First-principles data

rhombohedral LiTaTeO$_{6}$ (R3) was studied in r2SCAN, where its total magnetic moment per atom equals 0.00 μB/atom.
Within r2SCAN, HfTaN2 (P63/mmc) is found to have a total magnetic moment per atom of 0.00 μB/atom.